DFT results

[PBEsol on HSE06 geometries] β-Ga2O3 in C2/m, vacancy of Ga, charge 0, spin 1/2, on the Ga site with 4 O at a mean 1.84 Å, about C1 symmetry, nucleus: Ga with 5 O at 1.88 to 2.10 Å, 3.79 Å from the atom with the most spin (remark: this charge is never the stable one; the isotropic part lacks core polarization): Fermi contact term for ⁶⁹Ga = -5.21 MHz, ⁶⁹Ga anisotropic hyperfine parameter b (A∥ = a + 2b) = 0.83 MHz
[r²SCAN+rVV10//rev-vdW-DF2] reaction Hdmpd* → dmpd* + H* on Ru(0001), Hdmpd: 2,4-dimethyl-1,3-pentadiene, dmpd: 2,4-dimethylpentadienyl (remark: not checked against measurements): reaction energy relative to isolated adsorbed species, without coadsorbate interactions = -0.64 eV
[HSE06] O on an outer site of N in free-standing monolayer MoSi2N4 (remark: depends on the cell's size; not checked against measurements): formation energy when neutral (from O2 gas and N2 gas) = 0.18 eV
[rev-vdW-DF2] loss of one Cl from SiClOC(CH3)(CHC(CH3)(O))* to form SiOC(CH3)(CHC(CH3)(O))* and Cl* on mixed Co/Si-terminated CoSi(100) (remark: not checked against measurements): reaction energy relative to isolated adsorbed species, without coadsorbate interactions = 0.27 eV